Computed values

| crystal | symmetry | case | theory | elastic Debye temperature [K] |
|---|---|---|---|---|
| HfTa₂W₈ | C2/m | - | PBEsol | 321.9 |
| Ta₂Mo₅ | C2/m | - | r²SCAN | 396.2 |
| Rb2KAg3Sb2 | R-3m | - | PBEsol | 129.9 |
| TaFe₃ | Fm3̄m | - | PET-OMat-S (machine-learned potential) | 352.0 |
| AuNiS₂ | P2/c | - | r²SCAN | 271.3 |
| SrScS2 | R-3m | on the lattice of CaScS2 | r²SCAN | 471.5 |
| Ca₂SnTe₃ | P3̄m1 | - | HSE06 | 233.1 |
| V₅In | Cmmm | - | HSE06 | 478.4 |